Computed values

Compound & Symmetry & System & Method & Remark & Result \\
\hline
hydroxylated (0001) surface of hexagonal La₂O₃ with 10.0 OH groups per nm² & - & surface O atom (bonded to 3 La, and to Hf of the adsorbate; 0.7 Å below the adsorbate-free surface's top heavy atom) beside intact adsorbed HfCl4, coverage 0.83 per nm² & r2SCAN ΔSCF on r2SCAN+rVV10 geometries & its lab check passed, but had no case like this; one of several forms of this termination; the surface is metastable, as it has a lower form; a bond of the surface opens; a little less sure, as it converged slowly & O 1s core ionization energy (relative to the vacuum level of the surface with no adsorbate, calibrated using one experimental peak) 533.14 eV \\
the reaction MoCp2Cl2* → MoCpCl2* + (Cp)* on Mo(110) precovered with 9.1 CO per nm² & - & 1.75 nm² cell & r2SCAN+rVV10//rev-vdW-DF2 & the same calculation in rev-vdW-DF2 missed its lab check on clean surfaces' barriers; the barrier may be far too high, as the path may not begin at the reactant's lowest pose; any barrier to entering the layer is left out; no saddle, and the path may rise further & highest energy on the proposed pathway, relative to the vapor-phase reactant -1.28 eV \\
amorphous InGaZnO₄ surface with 6.9 OH groups per nm² & - & band of the scissor of CH2 bonded to C and Zn (one mode per cell) at the reacting site after the step O-H* + ZnEt2 → O-ZnEt* + C2H6, 1.2 nm² cell & PBEsol & such values missed their lab check in r2SCAN+rVV10; one small patch, and a learned potential made the glass; the product may have lower forms & ω_harm 1383 cm⁻¹ \\
4-atom Co cluster supported on α-cristobalite SiO₂(101) with a single-silanol density of 4.9 nm⁻² & - & lowest form found, unreacted with the surface & rev-vdW-DF2 & the same calculation in r2SCAN+rVV10 missed its lab check; rests on an intact structure that is metastable against reacting with the surface & Eb = [n E_adatom/slab − E_cluster/slab − (n − 1) E_slab]/n 1.90 eV; per-atom energy with the bulk metal as zero 2.63 eV; binding energy per atom relative to free atoms (positive = bound) 2.54 eV; energy to split into supported clusters of 2 and 2 atoms 2.57 eV \\
wurtzite GaN & P6₃mc & Mn dopant on a Ga site complexed with H in an interstitial position, charge 0, spin 5/2, about C3v symmetry, nucleus: Ga with 4 N at 1.90 to 1.96 Å, 3.28 Å from the atom with the most spin, mean of 6 alike & r2SCAN on HSE06 geometries & the isotropic part lacks core polarization; in a test radical the isotropic part was over 25% off the all-electron value & isotropic hf interaction constant a of ⁶⁹Ga 17.4 MHz; dipolar hyperfine coupling T(⁶⁹Ga) (A∥ = A_iso + 2T) 0.87 MHz \\
bare Cu(111) & - & band of the symmetric N-C stretch of CH3 bonded to N (one mode per cell) at the reacting site after the step SiMe3(NMe2) → SiMe3* + NMe2*, 0.9 nm² cell & PBEsol & the product may have lower forms & average length of the bonds undergoing the stretching vibration 1.459 Å \\
hexagonal BN & - & Mg dopant on a B site complexed with a missing N atom, at the measured lattice, charge -1, spin 1/2, about Cs symmetry, nucleus: Mg with 3 N at 1.91 to 2.34 Å, part of the defect, 2.36 Å from the atom with the most spin & HSE06 & - & ²⁵Mg NQCC 17.8 MHz; asymmetry parameter of the electric-field-gradient (EFG) tensor 0.26; site spin magnetisation (Voronoi-cell integration) 0.089 electrons; atomic s spin population ρs (PAW sphere) 0.013 electrons; site-projected net spin of p character (PAW sphere) 0.010 electrons; Nd↑ − Nd↓ in the atom's PAW sphere 0.002 electrons \\
TiSi2 & Cmcm & Y on Si's site, the lowest of the inequivalent sites, rich limits set by the pure elements or spontaneous vacancies, ignoring other compounds & RPBE on r2SCAN geometries & not checked against measurements & solution energy of Y under Ti-rich conditions, relative to bulk Y 1.37 eV; solution energy of Y under Si-rich conditions, relative to bulk Y 2.06 eV \\
unmodified ZrN (100) surface & - & ordered monolayer of the amine C18H39N (R-NH2 → RNH2*, R = octadecyl), 3.18 molecules per nm², 1 per cell & rev-vdW-DF2 & not checked against measurements & ΔE_rxn per molecule (vs uncoated surface + gas, negative if favourable) -2.44 eV; SAM formation energy per area vs the unfunctionalized surface and gas-phase precursor (favorable when negative) -7.8 eV/nm²; work function Φ of the uncoated substrate 2.73 eV \\
gas-phase dissociative ionization e⁻ + Sc(tBu)Cl2 → Sc(tBu)Cl⁺ + Cl + 2 e⁻ & - & - & CCSD(T)//ωB97X-D3(BJ) & not checked against measurements & 0 K thermochemical threshold energy 11.20 eV \\
theta-Al₂O₃ & - & N dopant on an O site complexed with a missing Al atom, charge -2, spin 1, on the Al site with 4 O at a mean 1.77 Å and the O site with 3 Al at a mean 1.83 Å, about Cs symmetry, nucleus: Al with 5 O at 1.84 to 2.09 Å and 1 N at 1.93 Å, 1.93 Å from the atom with the most spin, mean of 2 alike & DD-PBE0 on HSE06 geometries & - & e²qQ/h of ²⁷Al -4.11 MHz; site spin magnetisation (Voronoi-cell integration) 0.008 electrons \\
Si & Fd-3m & cadmium impurity on a silicon site at a pure-edge Lomer dislocation, Burgers vector 1/2⟨110⟩, line along ⟨110⟩, glide plane (001), core structure: 5/7 ring, one defect per 15.4 Å of line & HSE06 on r2SCAN geometries & the same calculation in r2SCAN missed its lab check; the crystal between the cell's cores is strongly sheared & defect–dislocation interaction energy, attraction counted as positive, Fermi energy 0.23 eV above the valence band edge 1.60 eV; defect–dislocation interaction energy, attraction counted as positive, Fermi energy 0.93 eV above the valence band edge 1.98 eV \\